DFT results

ZnCdHfSnO6 [R3] by HSE03 (remark: doubtful: it includes the strain energy of another functional's geometry) → ΔE$_{mix}$ vs. R3 Zn$_2$HfSnO$_6$ and R3 Cd$_2$HfSnO$_6$ 15.74 meV per atom